{"compound": "cubic RuSi", "space_group": "Pm3̄m", "system": "in shear on (123) along [11-1], other stresses relaxed", "method": "r²SCAN", "lowest Christoffel eigenvalue ρv² over all propagation directions at 7% shear strain [GPa]": 73.9, "lowest Christoffel eigenvalue ρv² over all propagation directions at 10.5% shear strain [GPa]": 63.9}
{"compound": "gaseous B(OEt)3", "system": "name: triethoxyborane (TEB)", "method": "binary-encounter-Bethe (BEB) theory on Hartree-Fock orbitals with an ωB97M-V threshold", "remark": "this method missed its lab check", "σ_max (total electron-impact ionization) [Å²]": 21.7}